{"compound": "gaseous TeMe(OtBu)", "system": "name: (tert-butoxo)(methyl)tellurium", "method": "ωB97M-V//ωB97X-D3(BJ)", "Te 5p share of the extra electron's orbital in the relaxed anion [%]": 65, "O 2p share of the extra electron's orbital in the relaxed anion [%]": 23, "root-mean-square radius of the extra electron's orbital in the relaxed anion [Å]": 2.1}